According to r2SCAN, Au3AlRh2S6 [C2/m] has a static dielectric constant κ of 11.4.
At the TPSS level, VNbMo6 [Amm2] shows a calculated Eg of 0.00 eV.